Calculated properties

Within B3LYP-D4/C-PCM with no outer waters, aqueous [Zn(H2O)6]²⁺ (octahedral, singlet) is found to have a highest harmonic vibrational frequency of 3827 cm-1.
The band of the C-C stretch of CH3 bonded to C (one mode per cell) at the reacting site after the step Hf(NEtMe)4 → Hf(NEtMe)3* + NEtMe* on clean p(2×2)-reconstructed Si(100) surface with asymmetric dimers (simulation cell of 1.2 nm²) was studied in DFT (PBEsol) (remark: not checked against measurements; the product may have lower forms; rough, from few k-points), where its in-plane infrared intensity I$_x$ + I$_y$ per cell equals 4.4 km/mol.
Within transition-state theory on r2SCAN+rVV10, a single Mo atom adsorbed on W(110) (remark: this method missed its lab check on barriers) is found to have a hopping rate per path in the easiest direction at 25 °C of 0.033 s⁻¹, a hopping rate per path in the easiest direction at 100 °C of 19 s⁻¹, a hopping rate per path in the easiest direction at 250 °C of 27000 s⁻¹ and a hopping rate per path in the easiest direction at 400 °C of 1.5e+06 s⁻¹.
The reaction Ca* + 2 F* + Sn(acac)2(g) → Ca vacancy + CaF(acac)(g) + SnF(acac)(g) at a top Ca atom (originally bonded to 7 F) on (111) facet of CaF$_2$ (cell area 1.52 nm²) was studied in r2SCAN+rVV10 (remark: this method missed its lab check on which materials etch), where its overall reaction energy per atom removed equals 5.72 eV.
Within LAK on r2SCAN geometries, a Ga atom (neighbours O at 1.79, 1.83, 1.85 and 1.99 Å; nearest metal Ga at 2.72 Å; 3.15 Å from the defect) at an O vacancy (charge +2; the missing O was bonded to 2 In and 1 Ga; nearest metals In at 2.6 Å, In at 2.6 Å, Zn at 2.8 Å, In at 2.9 Å and Ga at 3.1 Å) in a-InGaZnO$_4$ model prepared by cooling at 270 K/ps (remark: such values missed their lab check; a learned potential made the glass) is found to have a quadrupole interaction constant C_Q of the ⁷¹Ga nucleus of 28.0 MHz and an EFG tensor asymmetry of 0.37.
Within harmonic transition-state theory on optB88-vdW//rev-vdW-DF2, RuCl2(CO)2* → RuCl(CO)2* + Cl* on the Al-terminated RuAl(100) surface (remark: the same calculation in rev-vdW-DF2 missed its lab check on barriers; the barrier may be too low, as DFT didn't follow the whole path) is found to have a log10 of the rate constant of the forward reaction in s⁻¹ at 200 °C of 11.0, a log10 of the rate constant of the forward reaction in s⁻¹ at 300 °C of 11.5, a log10 of the rate constant of the forward reaction in s⁻¹ at 400 °C of 11.9 and a log10 of the backward rate constant in site⁻¹ s⁻¹ at 300 °C and unit coverages of 3.8.
The reaction [C6H5N]H* + Ru(EtCp)2 → [C6H5N]Ru(EtCp)* + EtCpH (Ru(EtCp)2 = bis(ethylcyclopentadienyl)ruthenium) at a full inhibitor layer of aniline (bound by aniline + OH* → C6H6N* + H2O; 4.2 per nm²), less one molecule per cell, on a-HfO$_2$ with a surface OH coverage of 6.7 per nm² (cell footprint 1.19 nm², gas pressure set to 10 Pa) was studied in transition-state theory on rev-vdW-DF2//r2SCAN+rVV10 (remark: not checked against measurements; one patch of a glass that a learned potential made; with estimated vibrations), where its base-10 logarithm of the per-site net rate in s⁻¹ at 150 °C, assuming no competing reactions equals -27.6, its base-10 logarithm of the per-site net rate in s⁻¹ at 250 °C, assuming no competing reactions equals -22.7 and its base-10 logarithm of the per-site net rate in s⁻¹ at 350 °C, assuming no competing reactions equals -19.3.
Within DFT (r2SCAN), an N vacancy near the interface, SiO$_2$ on Si$_3$N$_4$ (site in the amorphous Si$_3$N$_4$ film, 3.1 Å off interface 1, CN = 3 (Si)) (remark: one site in one model; a metastable level in HSE06; a nearby site is lower; a lower state of another sort isn't counted; not converged with the cell's size; the same calculation in HSE06 missed its lab check) is found to have a (-2/-3) charge transition level above the VBM of amorphous Si$_3$N$_4$ of 2.12 eV.
Within harmonic transition-state theory on RPBE//rev-vdW-DF2, CCN(a) → CN(a) + C(a) on the ruthenium (10-15) surface is found to have a log10 of the rate constant of the forward reaction in s⁻¹ at 200 °C of 2.5, a log10 of the rate constant of the forward reaction in s⁻¹ at 300 °C of 4.3, a log10 of the rate constant of the forward reaction in s⁻¹ at 400 °C of 5.6 and a log10 of the backward rate constant in site⁻¹ s⁻¹ at 300 °C and unit coverages of -1.7.
Within r2SCAN+rVV10//rev-vdW-DF2, the reaction (MeCp)* → cyclo[C(CH2)CHCHCHCH]* + H* on Rh(211) (remark: the same calculation in rev-vdW-DF2 missed its lab check; the slab's lower magnetic state isn't used) is found to have a reaction barrier measured from the adsorbed reactant of 0.33 eV.
Within ωB97M-V/C-PCM//B3LYP-D4, F⁻-induced Si–O bond scission in the SiO$_2$ model cluster SiF$_3$-OSiH$_3$ in water (3 added explicit waters, c(etchant) = 1 mol/L, along the associative path) (remark: this method missed its lab check) is found to have a ΔG$_{TS4}$ relative to the sum of the isolated reactants (Si-O scission, T = 25 °C) of -10.5 kJ/mol and a product-complex free energy at 25 °C, referenced to the free reactants of -31.5 kJ/mol.
A Zn atom (bonded to 4 O; 3.93 Å from the defect) at an O vacancy (charge 0; the missing O was bonded to 1 In, 1 Ga and 1 Zn; nearest metals Ga at 1.4 Å, Zn at 1.5 Å, In at 2.8 Å, Ga at 3.3 Å and Zn at 3.5 Å) in amorphous In-Ga-Zn-O (In:Ga:Zn = 1:1:4) was studied in DFT (r2SCAN) (remark: not checked against measurements; a learned potential made the glass; with the core hole its sign may differ), where its initial-state Zn 1s binding energy relative to the average for zinc in the defect-free film equals 0.29 eV and its initial-state Zn 1s core-level shift (CLS) from the same atom's binding energy in the pristine structure equals 0.07 eV.
Within r2SCAN+rVV10, polar orthorhombic (Pca21) ZrO2 with N on 3.12% of the anion sites and H on 3.12% of the anion sites (stress-free, Zr32O60N2H2 cell) is found to have an effective CN of Zr of 6.8, an average first-shell bond length of Zr of 2.147 Å, an effective CN of O of 3.4, an average first-shell bond length of O of 2.145 Å, an effective CN of N of 4.0 and an average first-shell bond length of N of 2.136 Å.
Within HISS, the N_O defect in a-In-Ga-O (In/Ga = 2/1) (remark: a learned potential made the glass; not checked against measurements, and a related check on crystals missed; a single hole may be bound too weakly) is found to have a site-to-site standard deviation of the +1/0 thermodynamic transition level of 0.54 eV, a site-to-site standard deviation of the 0/-1 thermodynamic transition level of 0.33 eV, an intersite standard deviation of the height of the (+1/0) level above the top of the valence band of 0.50 eV and an intersite standard deviation of the height of the (0/-1) level above the top of the valence band of 0.37 eV.
the gas-phase dissociative electron attachment e⁻ + RhMeF2 → RhMeF + F⁻ was studied in ωB97M-V//ωB97X-D3(BJ) (remark: not checked against measurements), where its thermochemical threshold at 0 K equals 0.61 eV.
Within PBE0-D3(BJ)//ωB97X-D3(BJ), the gas-phase electron-impact dissociative ionization TaF$_3$(OH) + e⁻ → F⁺ + TaF$_2$(OH) + 2e⁻ (remark: not checked against measurements) is found to have a thermochemical threshold at 0 K of 23.18 eV.
gaseous NbF3⁺ (doublet, cation of: niobium trifluoride) was studied in ωB97X-D3(BJ), where its ZPVE equals 0.177 eV.
Within PBEsol at r2SCAN's lattice, a H–vacancy defect pair ($\mathrm{H_{i}}$–$\mathrm{V_{As}}$) in AlAs (charge state -2, Cs symmetry) is found to have a length of the shortest H–Al bond at the defect center in a supercell of 64 lattice sites with single-k-point sampling of 1.647 Å.
Within DFT (PBEsol), wurtzite AlN with 33.3% Gd on the cation sublattice ((0001) film, biaxial strain ε = -1%, one Al$_{32}$Gd$_{16}$N$_{48}$ quasirandom cell, no domain walls) (remark: not checked against measurements) is found to have a 33 component of the piezoelectric stress tensor e of 1.68 C m⁻², a 31 component of the piezoelectric stress tensor e of -0.81 C m⁻², a 15 component of the piezoelectric stress tensor e of -0.54 C m⁻² and a substrate-clamped piezoelectric coefficient (e$_{31}$,f) of -1.68 C m⁻².
one Al atom on free-standing monolayer 1T-HfSe2 with two Se vacancies, one in each face and as close as they can be (where it lands, in a periodic sheet of 46 atoms) was studied in r2SCAN+rVV10 (remark: the spin state depends on the k-mesh), where its highest occupied level relative to vacuum on the atom side equals -4.89 eV and its energy of the lowest unoccupied state referenced to the atom-side vacuum level equals -4.74 eV.
Within transition-state theory on r2SCAN+rVV10, the reaction [C2H3O2]* + TiCl4 → Cl* + [C2H3O2]TiCl3 at a full inhibitor layer of acetic acid (bound by AcOH + OH* → C2H3O2* + H2O; 3.4 per nm²) on amorphous SiO2 with 4.1 OH per nm² (1.45 nm² cell, gas at 10 Pa) (remark: not checked against measurements; an unconfirmed saddle; one patch of a glass that a learned potential made; the separated products may be too high; the slab has a lower form; with estimated vibrations) is found to have a base-10 logarithm of the per-site net rate in s⁻¹ at 150 °C, assuming no competing reactions of -6.7, a base-10 logarithm of the per-site net rate in s⁻¹ at 250 °C, assuming no competing reactions of -5.6 and a base-10 logarithm of the per-site net rate in s⁻¹ at 350 °C, assuming no competing reactions of -4.8.
Within HISS, a Si dangling bond (backed by three N) near the interface of Si3N4 on the polar faces of GaN (5.1 Å into the amorphous Si3N4 from interface 2, the N face, (000-1), of GaN against Si3N4) (remark: one site in one model; the glass itself may hold the carrier; the same calculation in HSE06 missed its lab check) is found to have an energy of the 0/-1 transition level relative to the valence-band edge of GaN of 3.48 eV.
Within LAK on r2SCAN geometries, an O atom (bonded to 2 Ga and 1 Zn at 1.83 to 2.03 Å) in amorphous In-Ga-Zn-O (In:Ga:Zn = 3:2:1) (sample 2, generated by quenching, no defect introduced) (remark: such values missed their lab check; a learned potential made the glass) is found to have a ¹⁷O quadrupolar coupling constant C_Q of 4.97 MHz.
Within rev-vdW-DF2, the reaction CH2C* → CHC* + H* on Si-terminated Mo5Si3(110) (remark: not checked against measurements) is found to have a reaction energy relative to isolated adsorbed species, without coadsorbate interactions of 0.29 eV.
the aqueous conversion of [MoF6(H2O)] (capped trigonal prismatic, singlet) to [MoF6(H2O)2] (dodecahedral, singlet) (stoichiometry completed with H₂O(l)) was studied in ωB97M-V/SMD//B3LYP-D4 with no outer waters (remark: not checked against measurements), where its change in standard Gibbs free energy at 25 °C equals 19.4 kJ/mol.
Within DFT (r2SCAN), $\mathrm{In_{i}}$ diffusion in TiSi$_2$ (Fddd, orthorhombic) (lattice parameters a < b < c) (remark: not checked against measurements) is found to have a diffusion barrier along [10-1] of 1.61 eV, an activation energy for migration in three dimensions of 1.64 eV and an E$_{sol}$ of In at the highest saddle point (μ_In = E$_{bulk}$) of 5.43 eV.
A titanium–oxygen divacancy ($\mathrm{V_{Ti}}$–$\mathrm{V_{O}}$) in rutile TiO$_2$ (P4$_2$/mnm, tetragonal) (charge -1, spin 1/2, about C1 symmetry, nucleus: Ti with 6 O at 1.75 to 2.14 Å, 1.98 Å from the atom with the most spin) was studied in hybrid DFT (HSE06) (remark: this charge is never the stable one), where its ⁴⁷Ti hyperfine matrix eigenvalue with the smallest absolute value equals 3.98 MHz, its intermediate-magnitude principal value of the ⁴⁷Ti hyperfine tensor equals 4.37 MHz, its ⁴⁷Ti principal hyperfine coupling constant (largest in magnitude) equals 4.85 MHz and its core contribution to A$_{iso}$(⁴⁷Ti) equals -1.46 MHz.
[In(C$_5$HF$_6$O$_2$)(H$_2$O)$_4$]2+ (solvent: water) (octahedral, singlet, ligand bound by 2 carbonyl O; ligand, in any protonation state: hexafluoroacetylacetonate) was studied in ωB97M-V/SMD//B3LYP-D4 with no outer waters, where its IAO partial charge of In equals 1.72 e, its intrinsic atomic orbital charge on the hexafluoroacetylacetonate ligand equals -0.51 e, its IAO group charge averaged over the water ligands equals 0.20 e and its IAO charge on the most positive H equals 0.452 e.
Within DFT (r2SCAN), a-Al$_2$O$_3$/a-SiO$_2$ interface with a nearby oxygen vacancy (site in the amorphous Al$_2$O$_3$ film, 2.6 Å off interface 1, CN = 3 (Al)) (remark: one site in one model; one charge is only metastable; the glass itself may hold the carrier; the same calculation in HSE06 missed its lab check) is found to have a (0/-1) charge transition level above the VBM of amorphous Al$_2$O$_3$ of 5.05 eV.
Within r2SCAN+rVV10, one Cl2 molecule in a-C:H with a hydrogen content of 36 at.% (simulation cell C$_{96}$H$_{54}$) (site of lowest insertion energy in one supercell, nearest atom of the unperturbed glass 2.29 Å from its center, tightest contact Cl–H 2.06 Å, thermal motion neglected) (remark: the glass is a bond-switching model; for the intact gas, which may also react with the glass) is found to have a net Bader charge on the molecule of -0.25 e, a separation of the bonded atoms in the molecule of 2.072 Å, a maximum displacement d$_{max}$ of any glass atom of 0.44 Å and a strain energy E$_{strain}$ of the host glass of 0.42 eV.
the gas-phase electron-impact dissociative ionization SF$_2$Br + e⁻ → F⁺ + SFBr + 2e⁻ was studied in B2GP-PLYP-D3(BJ)//ωB97X-D3(BJ) (remark: not checked against measurements), where its thermochemical threshold at 0 K equals 19.41 eV.
Be on Al's site next to a vacancy of Al in wurtzite AlN (P63mc) (net spin 1 μB at charge -1 and 0 μB at charge -2) was studied in hybrid DFT (HSE06) (remark: the spin is unsure; may be a broken-symmetry spin state; the pair isn't bound at some charges; such values missed their lab check), where its PL FWHM (0 K, electron capture, initial charge -1) equals 0.46 eV and its PL FWHM (0 K, hole capture, initial charge -2) equals 0.48 eV.